DFT results

[RPBE//rev-vdW-DF2] reaction MoH2(EtCp)2(g) + 4 CH3CH(CH3)OH(g) → Mo(s) + 4 CH3C(CH3)O(g) + 7 C2H4(g) (remark: this method missed its lab check, putting depositions too far uphill): electronic reaction energy = 3.20 eV, reaction free energy with each gas at 1 bar (200 °C) = -2.53 eV, reaction free energy with each gas at 1 bar (300 °C) = -3.61 eV, reaction free energy with each gas at 1 bar (400 °C) = -4.68 eV